DFT results

According to r2SCAN ΔSCF on r2SCAN+rVV10 geometries, a Hf atom (in C3H9HfO3; bonded to 3 O, and to 3 O of the surface) of the adsorbed product of the step O-H* + Hf(OMe)4 → O-Hf(OMe)3* + MeOH on hydroxylated α-Al2O3 (0001) facet with bridge-bonded OH at a surface concentration of 15.3/nm² (at a coverage of 0.73/nm²) (remark: not checked against measurements; the product may have lower forms; less sure for a transition metal in a compound) has a core-level Hf 4f7/2 binding-energy shift (relative to Hf bonded to 4 O in gaseous Hf(OMe)4) of -1.60 eV, an initial-state part of the Hf 4f7/2 shift (relative to Hf bonded to 4 O in gaseous Hf(OMe)4) of -0.64 eV and a final-state (screening) part of the Hf 4f7/2 shift (relative to Hf bonded to 4 O in gaseous Hf(OMe)4) of -0.96 eV.
According to r2SCAN+rVV10, the reaction GeH2* → GeH* + H* (decomposition of an adsorbed fragment; the group's H moves to a surface Si atom that is two bonds from its site) bridging the two atoms of one dimer (Si and Si) on otherwise bare Si(001)-(2×1) (slab model with a 2.36 nm² lateral cell) (remark: this method missed its lab check on barriers; the path was followed in a higher electronic state) has an activation barrier of 0.79 eV and a reverse barrier of 1.17 eV.
According to r2SCAN+rVV10, a shorted capacitor of wurtzite GaN (0001) between Zr-ended ZrN(111) electrodes (8 cation planes thick, rock-salt ZrN strained to fit the film, abrupt single-domain model) (remark: not checked against measurements; carriers spilled into the film in r2SCAN+rVV10, so barriers and fields reflect a pinned band edge, not the interface) has an out-of-plane electric field in the film (negative if it opposes the polarization) of 10.2 MV/cm.
According to r2SCAN+rVV10, an N atom (bonded to 2 C and Si, and to Hf of the surface) of intact adsorbed SiMe3(NMe2) on surface-hydroxylated m-HfO2(-111) (2.3 OH_t and 2.3 OH_br per nm²) (at a coverage of 0.76/nm²) has a bond length N-C of 1.49 Å, a bond length N-Si of 1.83 Å, a bond length N-Hf (to the surface) of 2.52 Å and a height above the adsorbate-free surface's top heavy atom of 1.0 Å.
According to r2SCAN ΔSCF on r2SCAN+rVV10 geometries, a C atom (in C3H9O3Si; bonded to 3 H and Si; one of 2 alike) of the adsorbed product of the step O-SiMe3* + O3 → O-SiMe2(OOOMe)* (earlier: SiMe3(NMe2) binds at O-H and loses NMe2 as HNMe2) on α-cristobalite SiO2(101) with 4.9 Q³ silanols/nm² (at a coverage of 0.61/nm²) (remark: its lab check passed, but had no case like this; the product may have lower forms) has a core-level C 1s binding energy (from the vacuum level of the adsorbate-free surface, calibrated to one measured line) of 289.86 eV.
According to LAK on r2SCAN geometries, an In atom (neighbours O at 2.03, 2.03, 2.09, 2.34 and 2.40 Å; nearest metal Ga at 3.03 Å; 3.08 Å from the defect) at interstitial H (charge +1; as a hydroxyl; nearest metals Zn at 2.4 Å, In at 2.7 Å, In at 2.9 Å, In at 2.9 Å and In at 2.9 Å) in In-Ga-Zn oxide (amorphous, 5:1:3 metal atomic ratio) (remark: such values missed their lab check, which had only other elements; a learned potential made the glass; includes a lasting rearrangement of the glass) has a quadrupole coupling C_Q of ¹¹⁵In of 355 MHz and a field-gradient asymmetry η of 0.65.
At the r2SCAN+rVV10 level, the reaction Si-O + HF → Si-F + H-O of one molecule with one Si-O bond in MgSiO3 in non-crystalline form (at one 1.7 Å bond picked as typical, with the attacked Si bonded to 4 O, and the leaving O to 2 Si and 1 Mg at angles of 110° and 111° to the bond, at the transition state) (remark: a learned potential made the glass; other bonds change too) shows a distance from the attacked Si to the leaving O of 1.92 Å, a distance from the attacked Si to the molecule's F of 2.27 Å, a distance from the molecule's F to the transferred H of 1.33 Å and a distance from the leaving O to the transferred H of 1.07 Å.
At the LAK on r2SCAN geometries level, an O atom (neighbours Ga at 1.83 Å (which has 4 O), In at 2.11 Å (6 O), In at 2.12 Å (5 O); 2.74 Å from the defect) at an O vacancy holding one H (charge +1; as H on metal; the missing O was bonded to 2 In and 1 Ga; nearest metals Ga at 1.7 Å, In at 2.1 Å, In at 2.8 Å, Ga at 3.1 Å and Ga at 3.2 Å) in amorphous In-Ga-O with In:Ga = 1:1 (remark: such values missed their lab check; a learned potential made the glass; the sign means little, as η is near 1) shows a quadrupole coupling C_Q of ¹⁷O of -4.91 MHz and a field-gradient asymmetry η of 0.87.
At the ωB97M-V//r2SCAN+rVV10 level, the reaction O-H* + Mo(NMe2)4 → O-Mo(NMe2)3* + HNMe2 (Mo(NMe2)4 = tetrakis(dimethylamido)molybdenum) on hydroxylated m-ZrO2(-111) with 4.5 bridging OH/nm² (1.33 nm² of surface per supercell) (remark: not checked against measurements; its electronic state is in doubt; the gaseous product is hardly bound there) shows a reaction energy (from the separated reactants to the adsorbed products) of -1.19 eV.
According to r2SCAN+rVV10, vacancy-compensated, anion-doped Pca2₁ HfO2 with N on 3.12% of anion sites and 1.56% of O sites empty (Pbcm-mediated uniform switching, O displaced through the metal planes, Hf32O61N2 supercell, no external stress) (remark: not checked against measurements) has a switching barrier of 180.5 meV per formula unit, an energy of the reversed state relative to the start, with the dopants left in place of 22.0 meV per formula unit and a spontaneous polarization (half the charge switched along c) of 67.6 μC/cm².
At the LC-ωPBE-D3(BJ)/SMD//B3LYP-D4 level, the aqueous oxidation of the Si-Si bond of Si(OH)-Si at a corner of a ten-atom cage cut from silicon and capped with H, as on a (111) face (a cluster model of silicon) by HO2⁻ (multistep oxidation in 1 M etchant with 3 extra explicit solvent waters) (remark: this method missed its lab check; the change with temperature is unreliable) shows a log10 of the Eyring rate per bond in s⁻¹ (80 °C, 1 mol/L of etchant) of 4.7.
According to a mean-field microkinetic model on RPBE//rev-vdW-DF2 (worse than guessing on published processes), thermally activated atomic layer deposition of TiAl on (110)-oriented, aluminum-terminated gamma TiAl via a TiCl4–Al(C2H5)3 pulse sequence (doses: 10 Pa for 2 s then 100 Pa for 10 s, with 5 s purges) (remark: this model missed its lab check; saturation is unsure, as dense layers rebuild the surface; etching, with solid C favoured; that may be false, as this functional puts deposition too far uphill; the amount may depend on the film's assumed reach; etching may be this functional's error) has a net Al growth per cycle (300 °C) of -7.5 atoms/nm² and a net Ti growth per cycle (300 °C) of -7.5 atoms/nm².
At the transition-state theory on r2SCAN+rVV10 level, the reaction [C5H6O2]H* + Ru(EtCp)(NC4H4) → [C5H6O2]Ru(NC4H4)* + EtCpH (Ru(EtCp)(NC4H4) = (ethylcyclopentadienyl)(pyrrolyl)ruthenium) at a full inhibitor layer of acetylacetone (enol) (bound by Hacac → C5H7O2* + ½ H2; 2.5 per nm²) on bare (0001) face of ruthenium (1.57 nm² supercell, gas pressure 10 Pa) (remark: not checked against measurements; from a constrained structure, not a true saddle; with estimated vibrations) shows a log10 of the prefactor of the reaction from the adsorbed state in s⁻¹ (250 °C) of 12.9 and a log10 of the rate constant of the reaction from the adsorbed state in s⁻¹ (250 °C) of -24.3.
According to r2SCAN+SOC + Boltzmann transport with a constant mean free path, SrAu3Al2 (Pnma) (r2SCAN structure, axes b < c < a) (remark: the same calculation in r2SCAN missed its lab check; a component's sign depends on the scattering that is assumed) has an ordinary weak-field Hall coefficient at 295 K (negative if electron-like) (field along a) of -3.65 ×10⁻¹⁰ m³/C, an ordinary weak-field Hall coefficient at 295 K (negative if electron-like) (field along b) of -4.58 ×10⁻¹⁰ m³/C, an ordinary weak-field Hall coefficient at 295 K (negative if electron-like) (field along c) of -10.1 ×10⁻¹⁰ m³/C and an ordinary weak-field Hall coefficient at 295 K (negative if electron-like) (averaged over directions) of -6.11 ×10⁻¹⁰ m³/C.
At the r2SCAN on r2SCAN+rVV10 geometries level, a surface P atom (bonded to 3 In, and to Mo of the adsorbate; 0.4 Å below the adsorbate-free surface's top heavy atom) beside the adsorbed product of the step MoO2Cl2 → MoO2Cl* + Cl* on clean InP(110) slab (at a coverage of 0.68/nm²) (remark: the product may have lower forms) shows a Bader charge of P (ground state) of -0.85 e and a Bader charge of P (with the core hole, counting its charge) of -0.89 e.
According to r2SCAN-D4//ωB97X-D3(BJ), the gas-phase reaction e + Si(NCO)2 → NCO⁺ + Si(NCO) + 2e (remark: not checked against measurements) has a thermochemical threshold energy at 0 K of 16.34 eV.